We ran r2SCAN+rVV10 on the reaction Si-C + NH3 → Si-NH2 + H-C of one molecule with one Si-C bond in Si40C44H60 model of a-SiC:H at 42 at% H (single typical site, bond length 1.91 Å, first shell of target Si: 4 C, of leaving C: 1 H and 3 Si, angles to the bond at C: 107°, 111°, 115°) (remark: this method missed its lab check on reaction energies; the glass is a bond-switching model; other bonds change too) and found that its reaction energy (from the free gas and the empty glass, negative if favourable) is 2.45 eV.
When wurtzite Al0.67Sc0.33N with Y on 8.33% of the cation sites ((0001) film at -1% biaxial strain, one quasi-random Al28Sc16Y4N48 cell, single domain) is calculated with r2SCAN+rVV10 (remark: this method missed its lab check), the piezoelectric constant d33,f of a clamped film (along its normal) is 10.55 pm/V.
We ran GGA-PBEsol on ZrO2 (polar orthorhombic, No. 29) doped with Sc and V on 9.38% and 9.38% of the cation sites respectively (fully relaxed Zr26Sc3V3O64 supercell, one special quasi-random structure) (remark: linear only in small fields) and found that its mean static permittivity (at fixed strain) is 32.8, its static permittivity along the long axis a (at fixed strain) is 27.1, its static permittivity along b (at fixed strain) is 36.7 and its static permittivity along the polar axis c (at fixed strain) is 34.7.
We ran GGA-PBEsol on the [1-10]-oriented step edge on the (110) face of RuAl (Pm-3m) (unreconstructed monolayer-high step on vicinal (4 4 -1) with 11.9 Å wide terraces, second most favorable edge termination in PBEsol at the midpoint of the chemical potential range, 7-fold Ru as its least coordinated atom, Al-deficient by 0.5 atoms per step repeat compared with bulk plus terraces, at the 9-fold coordinated Al atom with a 3.09 Å bond cutoff) and found that its outward displacement from the bulk site (normal to the vicinal surface) is 0.02 Å and its mean change in its bond lengths from the bulk is -0.4 %.
When F–P bond cleavage in adsorbed PF, leaving F* and P*, on IrAl(110) with mixed Al/Ir termination is calculated with harmonic transition-state theory on r2SCAN+rVV10//rev-vdW-DF2 (remark: the same calculation in rev-vdW-DF2 missed its lab check on barriers; the saddle has no imaginary mode on a rigid slab; the saddle is mainly another motion than the bond's breaking), the log10 of the backward rate constant in s⁻¹ (300 °C, per site at unit coverages) is 12.0.
When cyclo[C(C(CH2)2)CCHC(CH3)CHCH] adsorbed on Ru(10-15) is calculated with rev-vdW-DF2 (remark: this method missed its lab check), the formation energy (against CH4(g) and H2(g)) is 6.71 eV.
We ran HSE on an O atom (bonded to 3 Al at 1.77 to 1.97 Å; 2.8 Å from the defect's centre; 2.6 Å into the amorphous Al2O3 from the interface) at an O vacancy (charge 0; 4.2 Å into the amorphous Al2O3 from the interface) in a stack of all-amorphous Al2O3-on-In3GaZn2O8 stack (remark: one small model of the interface) and found that its intrinsic-atomic-orbital (IAO) charge of O (ground state) is -0.90 e.
When the reaction [S]* + HfCp(OMe)3 → OMe* + [S]Hf(C5H5)(OMe)2 (HfCp(OMe)3 = (cyclopentadienyl)trimethoxohafnium) at a full inhibitor layer of butanethiol (bound by BuSH → C4H9* + S* + ½ H2; 2.7 per nm²) on bare W(110) (1.48 nm² cell, gas at 10 Pa) is calculated with transition-state theory on rev-vdW-DF2//r2SCAN+rVV10 (remark: not checked against measurements; no saddle was found; the products lie above the transition state; with estimated vibrations), the log10 of the net rate per site in s⁻¹, ignoring competing reactions (150 °C) is -46.0, the log10 of the net rate per site in s⁻¹, ignoring competing reactions (250 °C) is -36.5 and the log10 of the net rate per site in s⁻¹, ignoring competing reactions (350 °C) is -30.2.